Simulation summary

substrate-free HfO₂ film with a thickness of 3 cation layers, cut parallel to the (110) plane of the polar Pca21 crystal, uncapped clean surfaces, c-axis polar by r2SCAN+rVV10 (remark: not checked against measurements; it may have no barrier to the lower form; only metastable) => surface stress f along the 5.04 Å cell axis (f > 0 for tension) -1.73 N/m, τ_⊥ (surface stress normal to the 5.04 Å cell edge, tension positive) 3.74 N/m, absolute off-diagonal component of the surface stress tensor, with one axis along the 5.04 Å cell edge 0.58 N/m
substrate-free Hf₀.₅Zr₀.₅O₂ film with a thickness of 6 cation layers, cut parallel to the (001) plane of the polar Pca21 crystal, alternating hafnium and zirconium planes, polar direction c, 1 by 2 cell of area 53 Å² in which the positive face gains 2 OH⁻ and the negative face gains 2 H⁺ by r2SCAN+rVV10 (remark: not checked against measurements) => surface stress f along the 5.04 Å cell axis (f > 0 for tension) 1.51 N/m, τ_⊥ (surface stress normal to the 5.04 Å cell edge, tension positive) 1.01 N/m, absolute off-diagonal component of the surface stress tensor, with one axis along the 5.04 Å cell edge 0.64 N/m